r2SCAN+rVV10 gives SrCaSc2P2O2 (Pm) an enthalpy of formation of -2.34 eV/atom.
WC predicts that BiPd4Sn (F-43m, No. 216) has a calculated bandgap of 0.00 eV.